First-principles data

cubic intermetallic Co₃Cu in Pm-3m
functional: MACE-MPA-0 (machine-learned potential)
bulk modulus: 185 GPa